r2SCAN+rVV10 run on Y5Bi2Te4 (R-3m) finished: energy of formation = -1.4 eV/atom
r2SCAN+D4 run on orthorhombic Cu2AuTe3 (copper gold telluride) (Cmcm, orthorhombic) finished: net moment = 0.0 μB/atom
r2SCAN+rVV10 run on orthorhombic OsPt2Sb2As2Te2 (Pca2_1, orthorhombic) finished: density = 10.83 g/cm³, energy above competing phases = 50 meV/atom, cohesive energy = 4.53 eV/atom
r2SCAN+rVV10 run on Li3VO4 (I-42m), (112) surface finished: surface energy = 0.9 J/m2
r2SCAN+rVV10 run on orthorhombic Li2MgCl4 (lithium magnesium chloride) (Cmmm, orthorhombic) finished: bulk modulus = 29 GPa
r²SCAN run on monoclinic Rb3Ti8O17 (rubidium titanium oxide) (Cm, monoclinic) finished: bulk modulus = 114 GPa
r²SCAN run on KSrCaNF2 (P21/m) finished: bulk modulus = 53 GPa
r2SCAN+rVV10 run on orthorhombic zinc diphosphide (ZnP2) (Pna2_1, orthorhombic) finished: density = 3.62 g/cm³, energy above competing phases = -106 meV/atom, cohesive energy = 3.24 eV/atom; vs measured: ZnP2 (phase not stated): density = 3.51 g/cm³
G0W0 with spin-orbit coupling run on rutile stannic oxide finished: theoretical band gap = 3.4 eV; vs measured: band gap = 3.6 eV (tetragonal)
r²SCAN run on Cu17GaP9 (I-4m2) finished: bulk modulus = 126 GPa
r²SCAN run on monoclinic silver pyrovanadate (Ag4V2O7) (C2, monoclinic) finished: density = 5.97 g/cm³, cohesive energy = 4.58 eV/atom
HSE06 run on Cd2GeTeSe3 (P1) finished: theoretical band gap = 1.5 eV
r²SCAN run on orthorhombic La3InO6 (lanthanum indium oxide) (Cmc2_1, orthorhombic) finished: density = 6.33 g/cm³, energy above competing phases = 29 meV/atom, cohesive energy = 6.33 eV/atom
r²SCAN run on ScHf2N2 (Immm) finished: bulk modulus = 178 GPa
r2SCAN+rVV10 run on orthorhombic Li-Rh-In compound LiRh5In6 (Pmmn, orthorhombic), (010) slab finished: work function = 4.5 eV
r²SCAN run on tetragonal CoPtP (cobalt platinum phosphide) (P4/nmm, tetragonal) finished: bulk modulus = 212 GPa
r²SCAN run on cubic Ag3Ge5P6 (I-43m, cubic), (211) slab (remark: may be polar) finished: surface energy = 0.9 J/m2
r²SCAN run on Zr24GeO47 (P1) finished: bulk modulus = 190 GPa
r²SCAN run on trigonal zinc perrhenate (ZnRe2O8) (P-3m1, trigonal) finished: net moment = 0.0 μB/atom
r²SCAN run on triclinic Fe3Al2Si3 (iron aluminum silicide) (P-1, triclinic) finished: density = 5.31 g/cm³, energy above competing phases = -14 meV/atom, cohesive energy = 4.69 eV/atom
r2SCAN+rVV10 run on monoclinic Al3IrS6 (aluminum iridium sulfide) (Cc, monoclinic) finished: shear modulus = 39 GPa, Young's modulus = 96 GPa
r²SCAN run on tetragonal Mn2AsTe (I-42d, tetragonal) finished: density = 4.72 g/cm³, energy above competing phases = 202 meV/atom, cohesive energy = 3.22 eV/atom, states at Fermi level = 0.29 per eV per atom
r²SCAN run on trigonal Ti3Au2B4 (titanium gold boride) (P-3m1, trigonal), (0001) slab finished: adsorption energy of whole H2O in r2SCAN = -0.26 eV
r2SCAN+rVV10 run on tetragonal KAg2VO4 (potassium silver vanadium oxide) (I-42m, tetragonal) finished: density = 5.17 g/cm³, cohesive energy = 4.59 eV/atom